At the DFT-PBEsol level, LuZr3 [P4/mmm] shows a volume of 23.3 Å³ per atom.